DFT (r2SCAN) run on Ni3RhPt2 (space group Cmmm, orthorhombic) finished: density = 14.37 g/cm³, energy above competing phases = 13 meV/atom, cohesive energy = 5.21 eV/atom, states at Fermi level = 1.09 per eV per atom